DFT results

Within LAK with a full core hole on r²SCAN geometries, an O atom (of a hydroxyl; neighbours In at 2.17 Å (which has 6 O), In at 2.20 Å (6 O), In at 2.44 Å (6 O); H at 1.020 Å; 1.02 Å from the defect) at interstitial H (charge +1; as a hydroxyl; nearest metals In at 2.5 Å, In at 2.6 Å, In at 2.8 Å, Ga at 2.8 Å and In at 3.1 Å) in amorphous In-Ga-O with In:Ga = 2:1 (remark: such values missed their lab check; a learned potential made the glass) is found to have a shift of the onset of the O K-edge absorption (relative to the same atom without the defect) of 1.98 eV and a shift of the centroid of the O K-edge absorption (relative to the same atom without the defect) of 0.94 eV.
An O atom (neighbours Ga at 1.86 Å (which has 4 O), Ga at 1.87 Å (5 O), Ga at 1.91 Å (4 O); 3.06 Å from the defect) at an O vacancy (charge +2; the missing O was bonded to 2 Ga; nearest metals Ga at 1.9 Å, Ga at 2.7 Å, Ga at 2.8 Å, In at 2.8 Å and Ga at 3.1 Å) in amorphous In-Ga-O with In:Ga = 1:2 was studied in LAK with a full core hole on r²SCAN geometries (remark: such values missed their lab check; a learned potential made the glass), where its shift of the onset of the O K-edge absorption (relative to the same atom without the defect) equals 0.16 eV and its shift of the centroid of the O K-edge absorption (relative to the same atom without the defect) equals 0.39 eV.
An O atom (of a hydroxyl; neighbours Ga at 1.87 Å (which has 4 O), Ga at 1.98 Å (5 O); H at 0.967 Å; 0.97 Å from the defect) at interstitial H (charge +1; as a hydroxyl; nearest metals Ga at 2.4 Å, Ga at 2.4 Å, Ga at 2.8 Å, Ga at 3.0 Å and Ga at 3.3 Å) in amorphous Ga2O3 was studied in r²SCAN with half a core hole (remark: such values missed their lab check; a learned potential made the glass), where its shift of the onset of the O K-edge absorption (relative to the same atom without the defect) equals 2.60 eV and its shift of the centroid of the O K-edge absorption (relative to the same atom without the defect) equals 1.35 eV.
Within r²SCAN with half a core hole, an O atom (neighbours Ga at 1.82 Å (which has 4 O), Ga at 1.88 Å (4 O), Zn at 2.03 Å (5 O); 3.13 Å from the defect) at an O vacancy (charge 0; the missing O was bonded to 2 Ga and 1 Zn; nearest metals Ga at 1.6 Å, Ga at 1.9 Å, Zn at 2.6 Å, Ga at 3.0 Å and Ga at 3.1 Å) in amorphous In-Ga-Zn oxide (In:Ga:Zn = 1:2:1) (remark: such values missed their lab check; a learned potential made the glass) is found to have a shift of the onset of the O K-edge absorption (relative to the same atom without the defect) of -0.53 eV and a shift of the centroid of the O K-edge absorption (relative to the same atom without the defect) of 0.15 eV.
Within r²SCAN with a full core hole, an O atom (neighbours In at 2.21 Å (which has 5 O), In at 2.29 Å (5 O), In at 2.31 Å (5 O), In at 2.39 Å (5 O); 1.84 Å from the defect) at an O vacancy (charge +2; the missing O was bonded to 4 In and 1 Zn; nearest metals In at 2.3 Å, In at 2.3 Å, Zn at 2.4 Å, In at 2.4 Å and In at 2.5 Å) in amorphous In-Zn-O with In:Zn = 2:1 (remark: such values missed their lab check; a learned potential made the glass) is found to have a shift of the onset of the O K-edge absorption (relative to the same atom without the defect) of 0.06 eV and a shift of the centroid of the O K-edge absorption (relative to the same atom without the defect) of -0.68 eV.
An O atom (neighbours Zn at 1.77 Å (which has 2 O), Zn at 1.91 Å (4 O), Zn at 1.92 Å (4 O); 3.07 Å from the defect) at an O vacancy (charge +2; the missing O was bonded to 1 Ga and 2 Zn; nearest metals Ga at 1.8 Å, Zn at 2.1 Å, Zn at 2.5 Å, Zn at 3.2 Å and Zn at 3.6 Å) in amorphous Ga-Zn-O with Ga:Zn = 1:5 was studied in r²SCAN with half a core hole (remark: such values missed their lab check; a learned potential made the glass), where its shift of the onset of the O K-edge absorption (relative to the same atom without the defect) equals -0.31 eV and its shift of the centroid of the O K-edge absorption (relative to the same atom without the defect) equals 0.11 eV.
An O atom (neighbours Zn at 1.91 Å (which has 4 O), In at 2.09 Å (5 O), In at 2.11 Å (5 O); 2.46 Å from the defect) at an O vacancy (charge 0; the missing O was bonded to 2 In and 1 Ga; nearest metals Ga at 1.5 Å, In at 1.7 Å, In at 2.5 Å, Ga at 2.8 Å and Zn at 3.1 Å) in amorphous oxide with a metal composition of In:Ga:Zn = 2:3:1 was studied in r²SCAN with a full core hole (remark: such values missed their lab check; a learned potential made the glass), where its shift of the onset of the O K-edge absorption (relative to the same atom without the defect) equals 0.08 eV and its shift of the centroid of the O K-edge absorption (relative to the same atom without the defect) equals -0.20 eV.
An O atom (of a hydroxyl; neighbours Ga at 1.89 Å (which has 4 O), Ga at 1.92 Å (4 O); H at 0.972 Å; 0.97 Å from the defect) at interstitial H (charge +1; as a hydroxyl; nearest metals Ga at 2.4 Å, Ga at 2.5 Å, Ga at 2.9 Å, Ga at 3.1 Å and Zn at 3.3 Å) in amorphous Ga-Zn oxide (Ga:Zn = 5:1) was studied in r²SCAN with half a core hole (remark: such values missed their lab check; a learned potential made the glass), where its shift of the onset of the O K-edge absorption (relative to the same atom without the defect) equals 2.07 eV and its shift of the centroid of the O K-edge absorption (relative to the same atom without the defect) equals 1.35 eV.
Within r²SCAN with a full core hole, an O atom (neighbours Zn at 1.95 Å (which has 4 O), In at 2.07 Å (5 O), In at 2.14 Å (6 O), In at 2.25 Å (5 O); 2.55 Å from the defect) at an O vacancy (charge 0; the missing O was bonded to 3 In and 1 Zn; nearest metals Zn at 1.6 Å, In at 2.0 Å, In at 2.0 Å, In at 2.9 Å and In at 3.1 Å) in amorphous In-Zn-O with In:Zn = 1:1 (remark: such values missed their lab check; a learned potential made the glass) is found to have a shift of the onset of the O K-edge absorption (relative to the same atom without the defect) of -0.35 eV and a shift of the centroid of the O K-edge absorption (relative to the same atom without the defect) of 0.03 eV.
An O atom (neighbours Ga at 1.84 Å (which has 4 O), In at 2.12 Å (5 O), In at 2.21 Å (6 O); 2.47 Å from the defect) at an O vacancy (charge 0; the missing O was bonded to 2 In and 2 Ga; nearest metals Ga at 1.7 Å, Ga at 1.8 Å, In at 2.0 Å, In at 2.4 Å and In at 3.5 Å) in amorphous oxide with a metal composition of In:Ga:Zn = 3:2:1 was studied in r²SCAN with half a core hole (remark: such values missed their lab check; a learned potential made the glass; includes a lasting rearrangement of the glass), where its shift of the onset of the O K-edge absorption (relative to the same atom without the defect) equals -0.31 eV and its shift of the centroid of the O K-edge absorption (relative to the same atom without the defect) equals -0.37 eV.
Within r²SCAN with half a core hole, an O atom (neighbours In at 2.04 Å (which has 5 O), In at 2.11 Å (5 O), In at 2.14 Å (5 O); 2.62 Å from the defect) at an O vacancy (charge +2; the missing O was bonded to 4 In; nearest metals In at 2.1 Å, In at 2.4 Å, In at 2.4 Å, In at 2.7 Å and In at 3.6 Å) in amorphous oxide with a metal composition of In:Ga:Zn = 10:1:1 (remark: such values missed their lab check; a learned potential made the glass) is found to have a shift of the onset of the O K-edge absorption (relative to the same atom without the defect) of -0.30 eV and a shift of the centroid of the O K-edge absorption (relative to the same atom without the defect) of -0.02 eV.